Simulation summary

Crystal  Case  Functional  Remark  log10(k_f/s⁻¹) at 200 °C  log10(k_f/s⁻¹) at 300 °C  log10(k_f/s⁻¹) at 400 °C  log₁₀(k_−1/s⁻¹), reverse step, per site with θ = 1 for each reacting adsorbate, T = 300 °C
formation of CHOH* and O* from HCOOH* on the Ir(211) slab with Cp preadsorbed at a surface density of 1.6 nm⁻²  1.82 nm² of surface per periodic cell  harmonic transition-state theory on optB88-vdW//rev-vdW-DF2  the same calculation in rev-vdW-DF2 missed its lab check on clean surfaces' barriers  6.3  7.4  8.1  2.2
formation of HCOO* and H* from HCOOH* on the Ru(10-15) slab with Cp preadsorbed at a surface density of 1.8 nm⁻²  1.69 nm² of surface per periodic cell  harmonic transition-state theory on rev-vdW-DF2  this method missed its lab check on clean surfaces' barriers  12.1  12.4  12.7  -1.9
HCOOH* → HCO* + OH* step on acac-precovered Rh(111) (1.9 acac nm⁻²)  1.57 nm² cell, acac: acetylacetonate  harmonic transition-state theory on rev-vdW-DF2  this method missed its lab check on clean surfaces' barriers  8.4  9.1  9.5  8.8
dissociation of adsorbed HCOOH into adsorbed COOH and H on CO-precovered Mo(110) (10.7 CO per nm²)  1.12 nm² of surface per periodic cell  harmonic transition-state theory on r2SCAN+rVV10//rev-vdW-DF2  the same calculation in rev-vdW-DF2 missed its lab check on clean surfaces' barriers; the barrier may be too high, as the path starts above the reactants' lowest state  5.4  6.8  7.8  0.3